ZrRuTe (space group F-43m), +0.8% uniaxial strain along [111] by PBEsol on HSE06 bands+SOC -> electron mobility at 300 K (mean over directions) 166.2 cm²/(V s), electron mobility at 300 K (along the stress) 183.7 cm²/(V s), electron mobility at 300 K (across the stress, on average) 157.5 cm²/(V s), hole mobility at 300 K (mean over directions) 108.5 cm²/(V s), hole mobility at 300 K (along the stress) 71.79 cm²/(V s), hole mobility at 300 K (across the stress, on average) 126.8 cm²/(V s)
wurtzite beryllium sulfide, under 4 GPa pressure by PBEsol on HSE06 bands+SOC (remark: doubtful) -> electron mobility at 300 K (mean over directions) 697.3 cm²/(V s), electron mobility at 300 K (in the basal plane) 563.3 cm²/(V s), electron mobility at 300 K (along c) 965.3 cm²/(V s)
InGaN$_2$ (space group I$\bar{4}$2d, #122), (001) plane strained biaxially by +0.5% by PBEsol on HSE06 bands+SOC -> electron mobility at 300 K (mean over directions) 2272 cm²/(V s), electron mobility at 300 K (in the strained plane, on average) 2314 cm²/(V s), electron mobility at 300 K (normal to the strained plane) 2189 cm²/(V s), hole mobility at 300 K (mean over directions) 88.50 cm²/(V s), hole mobility at 300 K (in the strained plane, on average) 77.66 cm²/(V s), hole mobility at 300 K (normal to the strained plane) 110.2 cm²/(V s)
Sc$_2$GaN$_3$ (space group Immm, #71), (001) plane strained biaxially by -1.2% by PBEsol on HSE06 bands+SOC -> electron mobility at 300 K (mean over directions) 293.2 cm²/(V s), electron mobility at 300 K (in the strained plane, on average) 221.2 cm²/(V s), electron mobility at 300 K (normal to the strained plane) 437.3 cm²/(V s), hole mobility at 300 K (mean over directions) 181.0 cm²/(V s), hole mobility at 300 K (in the strained plane, on average) 209.3 cm²/(V s), hole mobility at 300 K (normal to the strained plane) 124.5 cm²/(V s)
RbKMg2P2 (space group P4mm) by PBEsol on HSE06 bands+SOC -> electron mobility at 300 K (mean over directions) 228.7 cm²/(V s), electron mobility at 300 K (in the basal plane) 247.6 cm²/(V s), electron mobility at 300 K (along c) 190.9 cm²/(V s), hole mobility at 300 K (mean over directions) 14.31 cm²/(V s), hole mobility at 300 K (in the basal plane) 19.91 cm²/(V s), hole mobility at 300 K (along c) 3.121 cm²/(V s)
half-Heusler LiCaP by PBEsol on HSE06 bands+SOC -> electron mobility at 300 K (mean over directions) 47.07 cm²/(V s)
Zn$_2$SeTe (space group R3m, #160) by PBEsol on HSE06 bands+SOC (remark: doubtful) -> electron mobility at 300 K (mean over directions) 760.1 cm²/(V s), electron mobility at 300 K (in the basal plane) 744.0 cm²/(V s), electron mobility at 300 K (along c) 792.3 cm²/(V s), electron mobility at 300 K (in the strained plane, on average) 744.0 cm²/(V s), electron mobility at 300 K (normal to the strained plane) 792.3 cm²/(V s), hole mobility at 300 K (mean over directions) 172.4 cm²/(V s)
LiYAuAl (space group F-43m) by PBEsol on HSE06 bands+SOC -> electron mobility at 300 K (mean over directions) 136.6 cm²/(V s), hole mobility at 300 K (mean over directions) 254.3 cm²/(V s)
B$_3$PAsSb (space group P3m1, #156) by PBEsol on HSE06 bands+SOC -> electron mobility at 300 K (mean over directions) 872.5 cm²/(V s), electron mobility at 300 K (in the basal plane) 889.0 cm²/(V s), electron mobility at 300 K (along c) 839.7 cm²/(V s), electron mobility at 300 K (along the stress) 839.7 cm²/(V s), electron mobility at 300 K (across the stress, on average) 889.0 cm²/(V s), hole mobility at 300 K (mean over directions) 2206 cm²/(V s)
PbZnSSe (space group P3m1, #156) by PBEsol on HSE06 bands+SOC -> electron mobility at 300 K (mean over directions) 161.2 cm²/(V s), electron mobility at 300 K (in the basal plane) 201.9 cm²/(V s), electron mobility at 300 K (along c) 79.63 cm²/(V s), hole mobility at 300 K (mean over directions) 30.71 cm²/(V s), hole mobility at 300 K (in the basal plane) 20.50 cm²/(V s), hole mobility at 300 K (along c) 51.14 cm²/(V s)
Ga$_2$AlP$_2$As (space group I$\bar{4}$m2, #119), (001) plane strained biaxially by -2.25% by PBEsol on HSE06 bands+SOC -> electron mobility at 300 K (mean over directions) 371.6 cm²/(V s), electron mobility at 300 K (in the strained plane, on average) 320.4 cm²/(V s), electron mobility at 300 K (normal to the strained plane) 474.1 cm²/(V s), hole mobility at 300 K (mean over directions) 449.6 cm²/(V s), hole mobility at 300 K (in the strained plane, on average) 493.8 cm²/(V s), hole mobility at 300 K (normal to the strained plane) 361.3 cm²/(V s)
LiTiPtAl (space group F$\bar{4}$3m, #216) by PBEsol on HSE06 bands+SOC -> electron mobility at 300 K (mean over directions) 61.30 cm²/(V s), hole mobility at 300 K (mean over directions) 20.52 cm²/(V s)
GaAl$_2$P$_2$Sb (space group I$\bar{4}$m2, #119), uniaxial [001] strain of -3.6% by PBEsol on HSE06 bands+SOC -> electron mobility at 300 K (mean over directions) 320.8 cm²/(V s), electron mobility at 300 K (along the stress) 62.16 cm²/(V s), electron mobility at 300 K (across the stress, on average) 450.1 cm²/(V s), hole mobility at 300 K (mean over directions) 466.8 cm²/(V s), hole mobility at 300 K (along the stress) 284.8 cm²/(V s), hole mobility at 300 K (across the stress, on average) 557.8 cm²/(V s)
Sc$_2$InN$_3$ (space group Immm, #71), uniaxial [100] strain of +3% by PBEsol on HSE06 bands+SOC -> electron mobility at 300 K (mean over directions) 256.8 cm²/(V s), electron mobility at 300 K (along the stress) 278.3 cm²/(V s), electron mobility at 300 K (across the stress, on average) 246.1 cm²/(V s), hole mobility at 300 K (mean over directions) 121.8 cm²/(V s), hole mobility at 300 K (along the stress) 59.67 cm²/(V s), hole mobility at 300 K (across the stress, on average) 152.9 cm²/(V s)
InAl$_2$N$_3$ (space group I$\bar{4}$m2, #119), (001) plane strained biaxially by -0.5% by PBEsol on HSE06 bands+SOC -> electron mobility at 300 K (mean over directions) 736.6 cm²/(V s), electron mobility at 300 K (in the strained plane, on average) 693.7 cm²/(V s), electron mobility at 300 K (normal to the strained plane) 822.5 cm²/(V s), hole mobility at 300 K (mean over directions) 21.59 cm²/(V s), hole mobility at 300 K (in the strained plane, on average) 23.06 cm²/(V s), hole mobility at 300 K (normal to the strained plane) 18.64 cm²/(V s)
Be$_2$SSe (space group P$\bar{4}$m2, #115) by PBEsol on HSE06 bands+SOC (remark: doubtful) -> electron mobility at 300 K (mean over directions) 611.9 cm²/(V s), electron mobility at 300 K (in the basal plane) 524.1 cm²/(V s), electron mobility at 300 K (along c) 787.6 cm²/(V s), electron mobility at 300 K (along the stress) 524.1 cm²/(V s), electron mobility at 300 K (across the stress, on average) 655.9 cm²/(V s), hole mobility at 300 K (mean over directions) 228.0 cm²/(V s)
RuAsP (space group Pmn21), +1% biaxial strain in the (001) plane by PBEsol on HSE06 bands+SOC -> electron mobility at 300 K (mean over directions) 108.2 cm²/(V s), electron mobility at 300 K (in the strained plane, on average) 135.4 cm²/(V s), electron mobility at 300 K (normal to the strained plane) 53.84 cm²/(V s)
MgZnSSe (space group R3m, #160), (10$\bar{1}$0) plane strained biaxially by -2.4% by PBEsol on HSE06 bands+SOC (remark: doubtful) -> electron mobility at 300 K (mean over directions) 442.8 cm²/(V s), electron mobility at 300 K (in the strained plane, on average) 420.1 cm²/(V s), electron mobility at 300 K (normal to the strained plane) 488.3 cm²/(V s), hole mobility at 300 K (mean over directions) 55.03 cm²/(V s), hole mobility at 300 K (in the strained plane, on average) 63.19 cm²/(V s), hole mobility at 300 K (normal to the strained plane) 38.72 cm²/(V s)
InAl2NP2 (space group Imm2), -1.5% biaxial strain in the (001) plane by PBEsol on HSE06 bands+SOC -> electron mobility at 300 K (mean over directions) 958.0 cm²/(V s), electron mobility at 300 K (in the strained plane, on average) 852.8 cm²/(V s), electron mobility at 300 K (normal to the strained plane) 1168 cm²/(V s), hole mobility at 300 K (mean over directions) 86.96 cm²/(V s), hole mobility at 300 K (in the strained plane, on average) 103.8 cm²/(V s), hole mobility at 300 K (normal to the strained plane) 53.35 cm²/(V s)
PbCaS$_2$ (space group R$\bar{3}$m, #166) by PBEsol on HSE06 bands+SOC -> electron mobility at 300 K (mean over directions) 91.58 cm²/(V s), electron mobility at 300 K (in the basal plane) 105.3 cm²/(V s), electron mobility at 300 K (along c) 64.10 cm²/(V s), hole mobility at 300 K (mean over directions) 84.39 cm²/(V s), hole mobility at 300 K (in the basal plane) 77.80 cm²/(V s), hole mobility at 300 K (along c) 97.57 cm²/(V s)
SiH (space group R$\bar{3}$m, #166) by PBEsol on HSE06 bands+SOC -> electron mobility at 300 K (mean over directions) 138.9 cm²/(V s), electron mobility at 300 K (in the basal plane) 194.2 cm²/(V s), electron mobility at 300 K (along c) 28.34 cm²/(V s), hole mobility at 300 K (mean over directions) 128.6 cm²/(V s), hole mobility at 300 K (in the basal plane) 192.7 cm²/(V s), hole mobility at 300 K (along c) 0.252 cm²/(V s)
CdSiN$_2$ (space group I$\bar{4}$2d, #122) by PBEsol on HSE06 bands+SOC -> electron mobility at 300 K (mean over directions) 231.4 cm²/(V s), electron mobility at 300 K (in the basal plane) 249.1 cm²/(V s), electron mobility at 300 K (along c) 196.1 cm²/(V s), electron mobility at 300 K (in the strained plane, on average) 249.1 cm²/(V s), electron mobility at 300 K (normal to the strained plane) 196.1 cm²/(V s)
TaN (tantalum nitride) (space group I4$_1$md, #109), (001) plane strained biaxially by +1.6% by PBEsol on HSE06 bands+SOC -> electron mobility at 300 K (mean over directions) 424.3 cm²/(V s), electron mobility at 300 K (in the strained plane, on average) 437.7 cm²/(V s), electron mobility at 300 K (normal to the strained plane) 397.5 cm²/(V s), hole mobility at 300 K (mean over directions) 3746 cm²/(V s), hole mobility at 300 K (in the strained plane, on average) 4546 cm²/(V s), hole mobility at 300 K (normal to the strained plane) 2146 cm²/(V s)
Ba$_2$AuAs (space group Fm$\bar{3}$m, #225) by PBEsol on HSE06 bands+SOC -> electron mobility at 300 K (mean over directions) 408.0 cm²/(V s), hole mobility at 300 K (mean over directions) 110.4 cm²/(V s)
Ge$_3$Si$_5$ (space group P$\bar{4}$m2, #115), (110) plane strained biaxially by +1.2% by PBEsol on HSE06 bands+SOC -> electron mobility at 300 K (mean over directions) 1020 cm²/(V s), electron mobility at 300 K (in the strained plane, on average) 1450 cm²/(V s), electron mobility at 300 K (normal to the strained plane) 161.0 cm²/(V s), hole mobility at 300 K (mean over directions) 4840 cm²/(V s), hole mobility at 300 K (in the strained plane, on average) 4388 cm²/(V s), hole mobility at 300 K (normal to the strained plane) 5744 cm²/(V s)
GeSi$_3$ (space group P$\bar{4}$m2, #115), uniaxial [100] strain of +0.8% by PBEsol on HSE06 bands+SOC (remark: doubtful) -> electron mobility at 300 K (mean over directions) 1237 cm²/(V s), electron mobility at 300 K (along the stress) 2009 cm²/(V s), electron mobility at 300 K (across the stress, on average) 850.8 cm²/(V s), hole mobility at 300 K (mean over directions) 1319 cm²/(V s), hole mobility at 300 K (along the stress) 641.2 cm²/(V s), hole mobility at 300 K (across the stress, on average) 1658 cm²/(V s)
AlBNAs (space group R3m), -1% biaxial strain in the (11-20) plane by PBEsol on HSE06 bands+SOC -> electron mobility at 300 K (mean over directions) 422.8 cm²/(V s), electron mobility at 300 K (in the strained plane, on average) 435.6 cm²/(V s), electron mobility at 300 K (normal to the strained plane) 397.4 cm²/(V s)
MgTiIrAl (space group F$\bar{4}$3m, #216) by PBEsol on HSE06 bands+SOC -> electron mobility at 300 K (mean over directions) 11.05 cm²/(V s), electron mobility at 300 K (in the strained plane, on average) 11.05 cm²/(V s), electron mobility at 300 K (normal to the strained plane) 11.05 cm²/(V s), hole mobility at 300 K (mean over directions) 73.30 cm²/(V s), hole mobility at 300 K (in the strained plane, on average) 73.30 cm²/(V s), hole mobility at 300 K (normal to the strained plane) 73.30 cm²/(V s)
GaAl$_3$N$_4$ (space group P3m1, #156), uniaxial [0001] strain of +0.75% by PBEsol on HSE06 bands+SOC -> electron mobility at 300 K (mean over directions) 942.0 cm²/(V s), electron mobility at 300 K (along the stress) 772.8 cm²/(V s), electron mobility at 300 K (across the stress, on average) 1027 cm²/(V s), hole mobility at 300 K (mean over directions) 26.07 cm²/(V s), hole mobility at 300 K (along the stress) 0.303 cm²/(V s), hole mobility at 300 K (across the stress, on average) 38.96 cm²/(V s) [experimental value: Al0.75Ga0.25N (alloy, P63mc): electron mobility = 21.1 cm²/(V s) (film, 9.5e+18 carriers per cm³, n-type, Si-doped)]
BaSr$_2$Sb$_2$ (space group P$\bar{3}$m1, #164) by PBEsol on HSE06 bands+SOC -> electron mobility at 300 K (mean over directions) 72.92 cm²/(V s), electron mobility at 300 K (in the basal plane) 68.40 cm²/(V s), electron mobility at 300 K (along c) 81.97 cm²/(V s), hole mobility at 300 K (mean over directions) 86.98 cm²/(V s), hole mobility at 300 K (in the basal plane) 50.89 cm²/(V s), hole mobility at 300 K (along c) 159.2 cm²/(V s)
InGaAlAs$_3$ (space group P3m1, #156), uniaxial [0001] strain of -3% by PBEsol on HSE06 bands+SOC -> electron mobility at 300 K (mean over directions) 3351 cm²/(V s), electron mobility at 300 K (along the stress) 2056 cm²/(V s), electron mobility at 300 K (across the stress, on average) 3999 cm²/(V s)
Ga2AlP3 (space group I-4m2), +2% biaxial strain in the (001) plane by PBEsol on HSE06 bands+SOC -> electron mobility at 300 K (mean over directions) 348.1 cm²/(V s), electron mobility at 300 K (in the strained plane, on average) 478.1 cm²/(V s), electron mobility at 300 K (normal to the strained plane) 88.10 cm²/(V s), hole mobility at 300 K (mean over directions) 375.2 cm²/(V s), hole mobility at 300 K (in the strained plane, on average) 314.0 cm²/(V s), hole mobility at 300 K (normal to the strained plane) 497.6 cm²/(V s)